DFT results

## (101) surface of α-cristobalite SiO₂ with a single-silanol density of 4.9 nm⁻², etch step (*CH2)SiF(CH3)2 + HF(g) → *CH3 + SiF2(CH3)2(g) (HF breaking the last Si-C back bond), lateral cell size: 1.63 nm²
HSE06-D3(BJ)//r²SCAN+rVV10 with a ωB97M-V cluster correction results
remark: r2SCAN+rVV10 missed its lab check on barriers
activation energy from the adsorbed state: 1.66 eV
ETS (relative to separated reactants): 1.33 eV
transition-state energy relative to the adsorbed products: 2.83 eV

## layered hexagonal GaN alloyed with Ca and Sn (8.33% and 8.33% of the cation sublattice, respectively), flat layers imposed, unstressed, disorder represented by a single Ga₄₀Ca₄Sn₄N₄₈ quasirandom cell
r²SCAN+rVV10 results
cell volume per cation: 23.39 Å^3
c-to-a ratio: 1.378

## clean amorphous Al₂O₃ surface, ligand transfer O* + MoF6 → O-MoF5* + F*, which hands F to a top Al atom (originally bonded to 3 O), in-plane supercell area: 1.11 nm2
rev-vdW-DF2//r²SCAN+rVV10 results
remark: not checked against measurements; a ligand has nearly transferred in the adsorbed state; one patch of a glass that a learned potential made
E_ads before reaction (negative = bound): -2.16 eV

## amorphous gallium zinc oxide (5:1 Ga:Zn) with one O replaced by Cl, on a threefold-coordinated O site with Ga neighbors at 1.85, 1.85 and 1.89 Å in the pristine host
HISS results
remark: a learned potential made the glass; not checked against measurements; one site in one model; a lower form of another sort isn't counted
O-vacancy filling reaction energy vs. ½Cl₂ (q_empty = 0, q_filled = +1, EF at CBM, favorable below zero): 0.28 eV
O-vacancy filling reaction energy vs. ½Cl₂ (q_empty = +2, q_filled = +1, EF at CBM, favorable below zero): -0.62 eV

## gas-phase abstraction pathway from Ga(C₂H₅)₃ + Cl to Ga(C₂H₄)(C₂H₅)₂ + HCl
collision theory for hard spheres 5 Å across results
remark: not checked against measurements; no saddle was found, and the real rate may be far lower; the pair may be trapped as a complex
log10 k∞ at 100 °C (upper limit, k∞ in cm³ molecule⁻¹ s⁻¹): -9.4
log10 k∞ at 200 °C (upper limit, k∞ in cm³ molecule⁻¹ s⁻¹): -9.3
log10 k∞ at 300 °C (upper limit, k∞ in cm³ molecule⁻¹ s⁻¹): -9.3
log10 k∞ at 400 °C (upper limit, k∞ in cm³ molecule⁻¹ s⁻¹): -9.3

## pristine Cu(111) surface, reaction AlMe2* → AlMe* + Me* (further dissociation; following AlMe3 → AlMe2* + Me*; the grafted Al is bonded to three Cu of the surface), 0.88 nm² simulation cell
r²SCAN+rVV10 results
R(Al-C) in the transition-state geometry, bond broken: 2.73 angstrom
lower-bound estimate of the transition structure's imaginary frequency: 135 cm^-1

## hydroxylated (111) surface of bixbyite-type In₂O₃ with a bridging OH coverage of 3.4 nm⁻², surface In atom (bonded to 5 O, and to O of the adsorbate; 1.4 Å below the adsorbate-free surface's top heavy atom; one of 2 alike) beside the adsorbed product of the step OH* + CF3COOH → O2CCF3* + H2O, surface concentration Γ = 0.56 nm⁻²
PBEsol ΔSCF on r²SCAN+rVV10 geometries results
remark: its lab check passed, but had no case like this; its calibration, in a metal, may not carry over; the product may have lower forms
binding energy Eb of the indium 3d5/2 level with respect to the vacuum level of the surface without adsorbates (calibrated to one measured line): 448.39 eV

## diamond cubic Si (space group Fd-3m), C on Si's site next to interstitial N, net spin 1 μB at charge 0 and 0 μB at charge -1
DFT-HSE06 results
remark: such barriers missed their lab check, and real ones can be far lower
electron capture barrier Eb (classical, CCD, initial charge state q = 0): 0.00 eV
ΔEb for e⁻ capture (Marcus), initial charge state 0: 0.00 eV
activation barrier for capture of a hole at charge -1, Marcus model: 1.01 eV

## amorphous InGaZnO4 (cooled at 3 K/ps), O atom (bonded to 2 In and 1 Ga; to 2 In and 2 Ga without the defect; 3.17 Å from the defect) at an O vacancy holding one H (charge -1; as H on metal; the missing O was bonded to 1 In, 1 Ga and 2 Zn; nearest metals Zn at 1.3 Å, Ga at 1.9 Å, Zn at 1.9 Å, In at 2.6 Å and Ga at 3.2 Å)
LAK on r²SCAN geometries results
remark: such values missed their lab check; a learned potential made the glass; it may ionize in a larger cell; metals trap two of the electrons, and in HSE06 such forms are almost never as stable as charge +1
oxygen-17 quadrupolar coupling C_Q: -3.73 MHz

## reaction Ti(CH3)2Cp2* → Ti(CH3)2(Cp)* + (Cp)* on Si-terminated C54-TiSi2(111) precovered with 2.8 (Cp) per nm², periodic surface cell of 1.82 square nanometres
r²SCAN+rVV10//rev-vdW-DF2 results
remark: the same calculation in rev-vdW-DF2 missed its lab check on clean surfaces' barriers
ETS − EIS, with the adsorbed reactant as initial state: 2.22 eV
energy of the activated complex relative to the reactant in the gas phase: 1.37 eV
coverage-induced shift of the transition-state energy from its clean-surface value, both relative to the gas phase: 0.87 eV

## amorphous Ga-Zn oxide (Ga:Zn = 1:5), O atom (bonded to 3 Zn; to 4 Zn without the defect; 3.80 Å from the defect) at an O vacancy (charge 0; the missing O was bonded to 4 Zn; nearest metals Zn at 1.5 Å, Zn at 1.8 Å, Zn at 1.9 Å, Zn at 2.5 Å and Zn at 3.3 Å)
HSE06 on r²SCAN geometries results
remark: such values missed their lab check; a learned potential made the glass
oxygen-17 quadrupolar coupling C_Q: -1.88 MHz

## NH₂- and NH-covered beta-phase Si₃N₄(0001) (6.0 and 6.0 per nm², respectively), C atom (in C4H13N2Si; bonded to 3 H and C; one of 2 alike) of the adsorbed product of the step N-SiH2(NEt2)* + NH2 → N-SiH(NH2)(NEt2)* + H (earlier: SiH2(NEt2)2 binds at N-H and loses NEt2 as HNEt2), surface concentration Γ = 0.67 nm⁻²
HSE06 ΔSCF on r²SCAN+rVV10 geometries results
remark: not checked against measurements; the product may have lower forms
C 1s BE shift relative to C bonded to 3 H and C in isolated gas-phase BDEAS: -0.96 eV

## adsorbate-free Ru(0001), band of the antisymmetric deformation of CH3 bonded to N (mixed with the umbrella of CH3 bonded to N; the higher in wavenumber of 2 such; 15 modes per cell) at the reacting site after the step Ti(NMe2)4 → Ti(NMe2)3* + NMe2*, slab model with a cell area of 1.0 nm²
rev-vdW-DF2 results
remark: such values missed their lab check in r2SCAN+rVV10; the product may have lower forms
intensity-weighted mean harmonic frequency: 1431 cm^-1

## the reaction Hf(CH3O)(MeCp)2(CH3)* + H* → Hf(MeCp)2(CH3)* + CH3OH* on Si-terminated HfSi(210) (axes b < c < a)
r²SCAN+rVV10//rev-vdW-DF2 results
remark: the same calculation in rev-vdW-DF2 missed its lab check
barrier height from the separately adsorbed reactants: 1.75 eV

## a shorted capacitor of tetragonal (P4mm) PbZr0.5Ti0.5O3 (001) between TiN(001) electrodes, 16 cation planes thick, ending in (Zr,Ti)O2 below and PbO above, ordered alloy, rock-salt TiN strained to fit the film, abrupt single-domain model, polarized toward the top interface
TASK on r²SCAN+rVV10 geometries results
remark: not checked against measurements; the electrode is strained by up to 5.5%; sensitive to spin
E⊥ in the film (normal to the film plane, negative if opposing P): 0.1 MV/cm

## a Si vacancy with added 2 H near the interface of SiO2 on the polar faces of 4H-SiC, 0.7 Å into the 4H-SiC from interface 1, the Si face, (0001), of 4H-SiC against SiO2
DFT-r2SCAN results
remark: one site in one model; a metastable level in HSE06; the passivant doesn't stay bonded at the defect; the defect moves or rebonds away from this site; includes a wider rearrangement of the stack; its depth differs with its charge; the same calculation in HSE06 missed its lab check
+4/+3 trap level above the valence band edge of 4H-SiC: 0.09 eV
+3/+2 trap level above the valence band edge of 4H-SiC: 0.70 eV

## adsorbate-free Mo(110), C atom (bonded to O and Co, and to 3 Mo of the surface; one of 2 alike) of intact adsorbed Co(CO)3(NO), surface concentration Γ = 0.89 nm⁻²
r²SCAN ΔSCF on r²SCAN+rVV10 geometries results
remark: not checked against measurements
C 1s BE shift (adsorbate-free surface WF added, ref. C bound to O and Co in Co(CO)₃(NO) gas): -4.52 eV
initial-state part of the C 1s shift (relative to C bonded to O and Co in gaseous Co(CO)3(NO), after adding the adsorbate-free surface's work function): -0.62 eV
final-state (screening) part of the C 1s shift (relative to C bonded to O and Co in gaseous Co(CO)3(NO), after adding the adsorbate-free surface's work function): -3.90 eV

## reaction Ir(MeCp)(cod)* + O* → Ir(MeCp)* + cyclo[CH(O)CH2CH2CHCHCH2CH2CH]* on Ir(111) precovered with 7.4 O per nm², 1.61 nm² cell, cod: 1,5-cyclooctadiene
RPBE//rev-vdW-DF2 results
remark: includes a transfer of charge that depends on the cell, and is probably overstated; DFT didn't follow the whole path
barrier height from the separately adsorbed reactants: 2.47 eV

## reaction TiCpCl3* → TiCl3* + (Cp)* on Al-terminated γ-TiAl(110) precovered with 3.7 CH3CH(CH2)CH3 per nm², periodic surface cell of 1.37 square nanometres
r²SCAN+rVV10//rev-vdW-DF2 results
remark: the same calculation in rev-vdW-DF2 missed its lab check on clean surfaces' barriers; the surface itself rearranges; the layer rearranges into a higher form than its reference, and a lower one may exist; may include a further rebuilding of the surface; no saddle, and the path may rise further; the slab's lower magnetic state isn't used
top of the proposed energy profile, referenced to the adsorbed reactant: 1.68 eV
apparent barrier along the proposed path, referenced to the gas-phase reactant: 1.13 eV

## beta-Ga2O3 (space group C2/m), Pt on Ga's site, charge -1, on the Ga site with 6 O at 1.94 to 2.07 Å, atom: O with 2 Ga at 1.79 to 1.86 Å, 2.7 Å from the defect
HSE06 ΔSCF on r²SCAN geometries results
remark: such values missed their lab check
O 1s core-level shift relative to the same site in the perfect crystal: -1.72 eV
O 1s BE shift referenced to the mean over O sites in the pristine host: -1.95 eV

## SiO₂/Si(001), Si atom (bonded to 3 O at 1.64 to 1.65 Å and 1 Si at 2.36 Å; 1.3 Å from the defect's centre; 1.0 Å into the amorphous SiO2 from the interface) at a regular Si-Si bond with added F (charge -1; 0.3 Å into the amorphous SiO2 from the interface) in a stack
HSE06 ΔSCF results
remark: atoms' shifts narrowly missed their lab check; one small model of the interface; the passivant doesn't stay bonded at the defect; the frozen core made Si's shifts 12% too large in test molecules
ΔEB(Si 2p) relative to the same atom in the defect-free system: -0.50 eV

## SiC (space group P63mc), As on Si's site at the Si core of the Frank partial of vacancy type, 4H polytype, Burgers vector 1/4[0001], line along ⟨11-20⟩, fault plane (0001), lowest core structure found, one defect per 12.3 Å of line
DFT-r2SCAN results
remark: not checked against measurements
+1/0 charge-state transition energy at the dislocation core, referenced to the bulk valence band edge: 1.16 eV
0/-1 charge-state transition energy at the dislocation core, referenced to the bulk valence band edge: 1.57 eV

## monoclinic ZrO₂, Cl_O-Hᵢ, charge -1, spin 1/2, on the O site with 3 Zr at a mean 2.09 Å, about C1 symmetry, nucleus: H with 2 Zr at 1.94 to 2.11 Å and 1 O at 2.20 Å, part of the defect, 3.52 Å from the atom with the most spin
PBEsol on HSE06 geometries results
isotropic ¹H HFCC a_iso: -0.63 MHz
T(¹H) (A∥ = A_iso + 2T): 1.00 MHz
∫(ρ↑ − ρ↓) dV over the atom's Voronoi cell: 0.009 electrons

## ZrN (space group Fm-3m), randomly placed F atoms on N sites, 2.9 per 100 lattice sites, or 6% of the N sites
LDA on PBEsol geometries results
density of states at the Fermi level: 0.33 states/(eV atom)